Computed values

LaHf₄Mo₂ in P4/nmm / r2SCAN meta-GGA / theoretical bandgap 0.00 eV
γ-CuCl / r2SCAN meta-GGA / theoretical bandgap 0.96 eV [observed: band gap = 3.4 eV (direct)]
Bi4Fe2O9 in C2 / r²SCAN+rVV10 / theoretical bandgap 1.38 eV
BaY₂TiO₆ in Pnma / r2SCAN meta-GGA / theoretical bandgap 4.03 eV